Compound & Space group & Case & Theory & Remark & Result \\
\hline
amorphous In-Ga-Zn-O (In:Ga:Zn = 1:1:2) & - & O atom (bonded to 1 In and 2 Ga at 1.88 to 2.16 Å), melt-quench model no. 8, without defects & HSE06 on r²SCAN geometries & such values missed their lab check; a learned potential made the glass & ¹⁷O NMR quadrupolar coupling parameter C_Q 6.77 MHz \\
Ru2Al3 & I4/mmm & Au migration by the vacancy mechanism, starting from Au on Al's site and a vacancy of Al, whose lowest pair has Au moved to Ru's site & RPBE on r²SCAN geometries & the same calculation in r2SCAN missed its lab check; an upper bound & Q at fixed vacancy concentration 0.72 eV \\
a-Si$_4$O$_5$N$_2$ & - & reaction Si-O + H2 → Si-H + H-O of one molecule with one Si-O bond, one typical bond, r = 1.62 Å, θ(Si–O–Si) = 124°, nearest neighbors of attacked Si: 3 O and 1 N, of leaving O: 2 Si & PBE0-D3(BJ) on r²SCAN+rVV10 geometries & a learned potential made the glass; the attacked bond doesn't fully break & calculated E$_g$ (Γ point, TS) 6.55 eV; calculated supercell band gap at Γ in the product state 6.73 eV \\
diamond cubic elemental silicon & Fd$\bar{3}$m, #227 & complex formed by a substitutional gallium impurity and a manganese interstitial defect ($\mathrm{Ga_{Si}}$–$\mathrm{Mn_{i}}$), charge 0, spin 2, about Cs symmetry, nucleus: Ga with 4 Si at 2.34 to 2.47 Å and 1 Mn at 2.49 Å, part of the defect, 2.49 Å from the atom with the most spin & hybrid DFT (HSE06) & - & N↑ − N↓ in the atom's Voronoi cell 0.041 electrons; l = 0 projected spin population in the atom's PAW sphere -0.005 electrons; p contribution to the site's PAW-sphere spin magnetisation 0.028 electrons; integrated d spin density inside the atomic PAW sphere 0.007 electrons \\
titanium silicocarbide & P6$_3$/mmc, #194 & vanadium substituting for silicon & RPBE on r²SCAN geometries & - & local magnetic moment on V 0 Bohr magnetons \\
amorphous gallium zinc oxide with an atomic Ga:Zn ratio of 1:1 & - & Zn atom (bonded to 4 O; 3.65 Å from the defect) at an O vacancy holding one H (charge +1; as H on metal; the missing O was bonded to 1 Ga and 2 Zn; nearest metals Zn at 1.7 Å, Zn at 2.0 Å, Ga at 2.9 Å, Ga at 3.0 Å and Ga at 3.4 Å) & HSE06 on r²SCAN geometries & such values missed their lab check; a learned potential made the glass & ⁶⁷Zn quadrupolar coupling constant C_Q 32.5 MHz \\
bilayer of GaSe-type In2SSe (S-In-In-Se from the bottom) on InSe sliding from AbbA BaaB to AbbA CbbC stacking & - & stacking listed bottom to top, anions in uppercase, layers strained to a common in-plane lattice constant & rev-vdW-DF2 & not checked against measurements; sensitive to the choice of valence shells & interlayer binding energy (in AbbA CbbC stacking) 15.98 meV/Å²; energy barrier for interlayer sliding away from AbbA CbbC stacking 24.30 meV per unit cell; sliding barrier per area (out of AbbA CbbC stacking) 1.759 meV/Å²; sliding barrier out of AbbA BaaB stacking 16.54 meV per unit cell; peak interlayer shear stress (out of AbbA CbbC stacking) 385 MPa \\
CHC adsorbed on the Al/Rh-terminated (110) surface of RhAl precovered with Al at 15.8 nm⁻² & - & in-plane cell area 1.01 nm² & optB88-vdW//rev-vdW-DF2 & the same calculation in rev-vdW-DF2 missed its lab check on clean surfaces; the surface itself rearranges; an adsorbed state may be short-lived & ΔE$_f$ [CH$_4$(g)/H$_2$(g) reference] 3.18 eV; ΔE$_{ads}$ relative to the clean surface (positive = weaker adsorption) 0.08 eV \\
amorphous Ta$_2$O$_5$ with a surface OH density of 4.7 nm⁻² & - & N atom (in C4H14N2OZr; bonded to 2 C and Zr; accepting an H bond from O) of the adsorbed product of the step O-Zr(NMe2)3* + H2O → O-Zr(NMe2)2(OH)* + HNMe2 (earlier: Zr(NMe2)4 binds at O-H and loses NMe2 as HNMe2), areal coverage of 0.79 per square nanometer & r²SCAN on r²SCAN+rVV10 geometries & one small patch, and a learned potential made the glass; the surface is metastable, as it has a lower form; one NMe2 had taken a further hydrogen beforehand, which the equation doesn't show; the product may have lower forms & ground-state q$_{Bader}$(N) -1.31 e; Bader atomic charge q(N) in the core-hole final state, hole charge counted -1.22 e; screening electrons gained by the adsorbate with the core hole (Bader count, which overstates charge transfer) 0.20 \\
wurtzite GaN & P63mc & interstitial Rh, charge 0, spin 1/2, about C1 symmetry, nucleus: Ga with 4 N at 1.91 to 1.95 Å, 4.16 Å from the atom with the most spin & r²SCAN on HSE06 geometries & the isotropic part lacks core polarization; in a test radical the isotropic part was over 25% off the all-electron value & ⁶⁹Ga isotropic hyperfine coupling 69.9 MHz; dipolar hyperfine coupling T(⁶⁹Ga) (A∥ = A$_{iso}$ + 2T) 5.24 MHz \\
SiH3N(CH3)2 adsorbed on Si-terminated tetragonal MoSi2(112) precovered with 3.6 (Cp) per nm² & - & 1.65 nm² cell & r²SCAN+rVV10//rev-vdW-DF2 & the same calculation in rev-vdW-DF2 missed its lab check on clean surfaces; the search may have missed a lower arrangement of the layer & adsorption energy, with more negative values meaning stronger binding -0.44 eV \\
protolytic elimination of HCl from Sn(OH)$_3$Cl + H$_2$O to form Sn(OH)$_4$ in the gas phase & - & - & transition-state theory with Eckart tunneling on PBE0-D3(BJ)//ωB97X-D3(BJ) & the same calculation in ωB97M-V missed its lab check on rates & log₁₀[k$_∞$(100 °C)/(cm³ molec⁻¹ s⁻¹)] -19.4; log₁₀[k$_∞$(200 °C)/(cm³ molec⁻¹ s⁻¹)] -18.2; log₁₀[k$_∞$(300 °C)/(cm³ molec⁻¹ s⁻¹)] -17.5; log₁₀[k$_∞$(400 °C)/(cm³ molec⁻¹ s⁻¹)] -17.0 \\
polar orthorhombic (Pca21) HfO2 with Tb on 6.25% of the cation sites and compensating vacancies on 1.56% of the O sites & - & stress-free, one quasi-random Hf30Tb2O63 cell & r²SCAN+rVV10 & not checked against measurements & average high-frequency dielectric constant ε$_∞$ 4.68 \\
germanium-I & - & complex formed by a substitutional phosphorus impurity and a substitutional sulfur impurity ($\mathrm{P_{Ge}}$–$\mathrm{S_{Ge}}$), experimental lattice constants, q = +1, C_3v point group & RPBE & - & mean P–Ge distance over 3 neighbors of the defect P atom in a 64-site cell with one k-point 2.347 Å; mean S–Ge distance over 3 neighbors of the defect S atom in a 64-site cell with one k-point 2.388 Å \\
pristine ruthenium (0001) substrate & - & C atom (bonded to 2 H and 2 C, and to Ru of the surface) of intact adsorbed CpH, areal coverage of 0.99 per square nanometer & RPBE ΔSCF on r²SCAN+rVV10 geometries & its lab check passed, but had no case like this & C 1s core-level binding energy relative to E$_F$ (calibrated against one experimental peak) 284.78 eV \\
SiO$_2$/Si$_3$N$_4$ stack & - & N atom (bonded to 3 Si at 1.70 to 1.71 Å; 3.3 Å from the defect's centre; 5.6 Å into the amorphous Si3N4 from the other interface) at a Si dangling bond (backed by three N) (charge -1; 6.9 Å into the amorphous Si3N4 from the interface) in a stack & PBEsol ΔSCF on HSE06 geometries & atoms' shifts narrowly missed their lab check; one small model of the interface & N 1s BE shift (reference: mean peak position inside the amorphous Si$_3$N$_4$, defect absent) -0.72 eV; N 1s ΔBE (initial-state part, ref. mean BE inside a-Si$_3$N$_4$ without the defect) -0.84 eV; N 1s final-state shift, referenced to the mean peak position in the interior of the pristine amorphous Si$_3$N$_4$ 0.12 eV \\
hexagonal lanthanum(III) oxide & P$\bar{3}$m1, #164 & cobalt interstitial defect ($\mathrm{Co_{i}}$) & hybrid DFT (HSE06) & a lower state may be missing; less sure for a partly filled d or f shell; r2SCAN misplaces the host's 4f levels; the host's gap may be too narrow; this method missed its lab check & (+2/+1) CTL above the VBM 2.43 eV; (+2/+1) CTL below the CBM 2.80 eV \\
As DB with one Al, one Ga and one In back bond near the Al$_2$O$_3$/As-terminated In$_{0.5}$Ga$_{0.5}$As(001) interface & - & 1.0 Å into the In0.5Ga0.5As from interface 2, the lower As-terminated (001) face of In0.5Ga0.5As against Al2O3, total charge 0, reaction: As-H + HCl → As-Cl + H2 & DFT (r2SCAN) & one path at one site in one model; an end point may not be fully relaxed; not checked against measurements & E$_{rel}$ of the initial state (ref. charge-neutral passivated site alone and free HCl) 1.36 eV; reaction energy from isolated reactants to isolated products 0.21 eV \\
amorphous HfO2 on amorphous SiO2 & - & O atom (bonded to 4 Hf at 2.11 to 2.69 Å; 2.5 Å from the defect's centre; 2.7 Å into the amorphous HfO2 from the interface) at interstitial O (charge 0; 1.8 Å into the amorphous HfO2 from the interface) in a stack & hybrid DFT (HSE06) & one small model of the interface; includes a wider rearrangement of the stack; atoms move off their sites & ground-state IAO charge of O -0.82 e \\
gas-phase ion-pair formation e⁻ + Hnacnac → nacnac⁺ (rearranged) + H⁻ + e⁻ & - & parent molecule: N,N'-dimethyl-2,4-pentanediimine (enamine), nacnac: the neutral radical of the N,N'-dimethyl-2,4-pentanediiminato ligand & CCSD(T)//ωB97X-D3(BJ) & not checked against measurements & thermochemical threshold E$_{th}$(0 K) 7.62 eV \\
the gas-phase ligand exchange RuO(CH3)2F2 + Al(CH3)3 → RuO(CH3)3F + Al(CH3)2F & - & - & ωB97X-D3(BJ) & - & R_Ru–F (reacting bond in reactant 1) 1.88 Å; Mayer bond order of the reacting Ru-F bond in the first reactant 0.74; q$_{Hirshfeld}$(Ru) in the first reactant 0.78 e; Al–C bond length (reacting bond, second reactant) 1.96 Å; BO_Mayer(Al–C) of the reacting bond in reactant 2 1.05; Hirshfeld atomic charge q(Al) in the second reactant 0.59 e \\
solid In(iPr-guan)2Cl & - & molecular solid, P21/c, 4 f.u. per primitive cell, assumed isostructural with the aluminum analogue & r²SCAN+rVV10//rev-vdW-DF2 & the same calculation in rev-vdW-DF2 missed its lab check on differences between like compounds & ΔE$_{sub}$ (static, no vibrations) 144.4 kJ mol⁻¹; enthalpy of sublimation at 298 K, estimated as the static sublimation energy minus 2RT 139.4 kJ mol⁻¹ \\
a-HfAl$_2$O$_5$ & - & reaction Hf-O + NH3 → Hf-NH2 + H-O of one molecule with one Hf-O bond, one scissile bond of 3.89 Å picked for a low-energy TS, attacked Hf centre bearing 6 O, departing O bearing 1 Al and 2 Hf at 64°, 67° and 134° to the scissile bond & PBE0-D3(BJ) on r²SCAN+rVV10 geometries & a learned potential made the glass; the attacked bond doesn't fully break; a higher saddle may lie on the way & calculated E$_g$ (Γ point, TS) 6.50 eV \\
amorphous In-Zn oxide (In:Zn = 1:2) & - & O atom (bonded to 2 In and 2 Zn; 2.86 Å from the defect) at an O vacancy holding two H (charge +2; as one H on metal and a hydroxyl; the missing O was bonded to 2 In and 2 Zn; nearest metals Zn at 1.9 Å, In at 2.4 Å, Zn at 2.7 Å, In at 2.7 Å and Zn at 3.1 Å) & DFT (r2SCAN) & not checked against measurements; a learned potential made the glass; without the cell's charged background, about 0.2 eV higher per unit of positive charge; with the core hole its sign may differ & initial-state contribution to the O 1s binding energy shift from the average over O atoms in the defect-free film 0.17 eV; O 1s binding energy shift in the initial-state approximation, relative to the same atom without the defect 0.39 eV \\